Task: estimate the PBEsol result for Fe₅Ni₇(1 0 0) surface (C2/m) (film 5.3 angstroms in thickness).
Answer: mean distance to the nearest neighbour 2.423 Å, distance between the film's outermost nuclei 3.553 Å and shortest distance between two atoms 2.415 Å

Task: estimate the SOGGA result for the point defect Ge_{Bi} in Cu₄BiP₁₀ (R3m) (1/4 substitution).
Answer: density of states within about 0.4 eV of the Fermi level 0.152 states/eV per atom

Task: estimate the PBEsol result for Zr₂VN₂(1 1 0) surface (C2/m) (film 12.3 angstroms in thickness).
Answer: surface energy 2.8 J/m²

Q: What does optB86b-vdW give for the point defect Cl_{Br} in KHBr₂ (I4/mcm) (1/16 substitution) (remark: doubtful: it includes the strain energy of another functional's geometry)?
A: The substitution energy is -0.3 eV.